{"formula": "Mn at the Σ9 symmetric tilt grain boundary with [1-10] tilt axis and (114) habit plane in fcc Rh", "case": "one solute atom per 1.23 nm²", "xc": "RPBE", "remark": "the same calculation in r2SCAN missed its lab check", "E_seg at the most favorable segregation site, relative to a substitutional site in bulk Rh (negative if bound) [eV]": -0.20}